Computed values

Crystal, Space group, Case, Theory, Average DOS within approximately ±0.2 eV of the Fermi level [states/eV per atom]
triclinic Cs-Hg compound CsHg, P-1, -, HISS+SOC, 0.621
tetragonal CsBe4Sb3 (cesium beryllium antimonide), P4/mmm, on the lattice of CsBe4As3, GGA-PBEsol, 0.101